CdI2-type MgI2, nanosheet, 3 layers
functional: r2SCAN+D3(BJ)
average nearest-neighbour interatomic distance: 2.919 angstrom
thickness between the outermost atoms: 17.16 angstrom
mean layer spacing: 6.913 angstrom